First-principles data

formula, symmetry, case, theory, remark, energy of substitution [eV]
In5AlNP5, P1, "C substituting for N, 1 in 4", DFT (r2SCAN), -, 2.17
scandium orthoaluminate perovskite, Pnma, "Hf_Al center, 1 out of 8", optB88-vdW, doubtful: it includes the strain energy of another functional's geometry, 1.71
SrNiGe3, I4mm, "Fe_Ni center, 1 out of 5", DFT (r2SCAN), -, 1.36
BaGaAl, P4/nmm, "In_Ga center, 1 out of 8", SG4, -, 0.29
1T-TiTe2, P-3m1, "Zr substituting for Ti, 1 in 9", r2SCAN+D3(BJ), -, -0.54
Mo2CrMn3, R-3m, "V substituting for Mo, 1 in 8", PET-OMat-S (machine-learned potential), -, -0.07
Hg5SeTe4, Cm, "Cd_Hg center (site 5 of 5), 1 out of 15", DFT (r2SCAN), -, -0.71
Cd5S3Se2, Cm, "As_S center (site 1 of 2), 1 out of 9", DFT (PBEsol), -, 2.26
Hg2Zn4S3Se3, P3m1, "Bi_Hg center (site 2 of 2), 1 out of 8", optB88-vdW, doubtful: it includes the strain energy of another functional's geometry, 1.42
ZrInSeS, R3m, "Hf substituting for Zr, 1 in 7", rev-vdW-DF2, doubtful: it includes the strain energy of another functional's geometry, -0.01
AgH4WNS4, I-4, "Se_N center, 1 out of 4", HSE06+D3(BJ), doubtful: it includes the strain energy of another functional's geometry, 3.62
Sr2MgIn7, P-4m2, "Zn_In center (site 2 of 5), 1 out of 28", hybrid DFT (HSE06), -, 0.00
Rh2PtNi, P4/mmm, "Fe_Pt center, 1 out of 8", DFT (r2SCAN), doubtful, -0.09
Hg3Zn2Te5, F222, "As_Te center (site 2 of 3), 1 out of 15", hybrid DFT (HSE06), doubtful: it includes the strain energy of another functional's geometry, 1.33
zero-dimensional perovskite Cs4PbBr6, R-3c, "In substituting for Pb, 1 in 4", PET-OMat-S+D3(BJ) (machine-learned potential), -, 0.91
NbWIr3Co3, Amm2, "Rh_Ir center (site 1 of 2), 1 out of 12", MACE-MPA-0 (machine-learned potential), -, 0.18